First-principles data

Task: estimate the ωB97M-V/SMD//B3LYP-D4 with no outer waters result for aqueous [Pt(C2O4)2]²⁻ (square planar, singlet, ligand bound by 4 carboxyl O; ligand, in any protonation state: oxalate).
Answer: Wiberg bond order from Pt to the ligand's carboxyl O 0.38